Calculated properties

## orthorhombic CaMn2N2 in Immm, #71, start: r²SCAN
DFT (r2SCAN) results
energy gap Eg of the r²SCAN calculation used as input to G₀W₀: 0.43 eV

## triclinic Hg2GeF6 in P-1, #2
r2SCAN+rVV10 results
formation energy from the elements: -2.13 eV per atom

## rhombohedral NiBO3 in R-3, #148
HSE06 results
calculated band gap Eg: 1.47 eV

## hexagonal YCoNi4 in P-6m2, #187
r²SCAN results
cell volume per atom: 13.4 Å³/atom

## rhombohedral Sc2(BO3)F3 in R32, #155
r²SCAN results
electronic contribution to the dielectric constant from r2SCAN: 2.98

## WMo3Se4I4 in R3m
optB86b-vdW results
cell volume per atom: 24.1 Å³/atom

## rhombohedral Li3Ni2GaGe2 in R3m, #160
r²SCAN results
formation energy from the elements: -0.35 eV per atom

## cubic Tl2HfI6 in Fm-3m, #225
PBE results
total magnetic moment per atom: 0.00 μB/atom

## tetragonal MnCo2Zn2 in P41212, #92
r²SCAN results
largest atomic magnetic moment: 3.69 Bohr magnetons
magnetization: 1.30 T
magnitude of the spin polarisation P at the Fermi energy: 1 %
ferromagnetic stabilization energy relative to the lowest competing magnetic order: 87 meV per magnetic atom

## tetragonal Na2Ti2As2O in I4/mmm, #139, double counting: fixed, kelvin: 600
PBEsol+DMFT at 600 K with a fixed double counting results
magnetic-ion contribution to the states at the poorer edge of the DMFT gap (0 if there is no gap or a wide band sets it): 0.0 %

## Ti2RhIr in I4/mmm
PBE results
cell volume per atom: 15.0 Å³/atom

## orthorhombic MnPt2 in Pnma, #62
r²SCAN results
total magnetic moment per atom: 0.00 μB/atom

## bilayer Ruddlesden-Popper Sr3Mo2O7, double counting: following, kelvin: 600
PBEsol+DMFT at 600 K, paramagnetic results
DMFT gap in the paramagnetic phase: 0.0 eV
DMFT mass enhancement: 1.8
DMFT-calculated electronic heat capacity coefficient per f.u.: 36.1 mJ/(mol K²)
max. long-lived local moment mz (DMFT, PM phase): 0.8 Bohr magnetons
largest single-axis instantaneous local moment from dynamical mean-field theory: 1.83 Bohr magnetons

## orthorhombic lithium hydrosulfide (LiHS) in Ama2, #40
r²SCAN results
density: 1.41 g/cm^3
energy relative to the most stable decomposition products: -29 meV atom⁻¹
energy of cohesion: 3.16 eV per atom
experiment: LiHS (P42/mmc): density = 1.38 g/cm³

## VGa3Al6 in P63/m, no spin
r²SCAN results
density: 4.07 g/cm^3
energy of cohesion: 3.38 eV per atom
DOS(EF): 0.45 per eV per atom

## rhombohedral Hf2CuAl3 in R-3m, #166
r²SCAN results
bulk modulus: 134 GPa